optB88-vdW//r²SCAN+rVV10 predicts that the reaction O-H* + InCp → O-In* + CpH (InCp = (cyclopentadienyl)indium) on amorphous SiO2 with 4.1 OH per nm² (1.45 nm² cell) (remark: not checked against measurements; one patch of a glass that a learned potential made; the slab has a lower form) has a reaction energy from the separated reactants to the adsorbed products of -0.84 eV, a reaction energy from the separated reactants to the separated products of -0.17 eV and a desorption energy of the gaseous by-product of 0.67 eV.

r2SCAN meta-GGA gives a Ga atom (bonded to 4 O; 2.38 Å from the defect) at interstitial H (charge -1; as H on metal; nearest metals Zn at 1.7 Å, In at 2.0 Å, Ga at 2.4 Å, Zn at 3.0 Å and Ga at 3.1 Å) in InGaZnO₄ quenched into the amorphous state at 3 K ps⁻¹ (remark: such values missed their lab check; a learned potential made the glass; usually not the lowest form at this charge) a ⁷¹Ga quadrupolar coupling constant C_Q of -20.0 MHz and an electric field gradient asymmetry parameter of 0.74.